Zr2TiMnS6 (R3), Co substituting for Mn, 1 in 4; r²SCAN (remark: doubtful); density of states within about 0.4 eV of the Fermi level 0.382 states/eV per atom; spin polarisation near the Fermi level -20.73 %; net spin moment of the cell 15.44 μB; largest spin moment on one atom 4.098 μB
K₂NaI₃ (Immm, #71), (100) face, 7.2 Å thin film; HSE06; electron affinity 1.90 eV